Calculations on NbCo2Si2 in I4/mmm with HISS yield a computed VBM–CBM gap of 0.00 eV.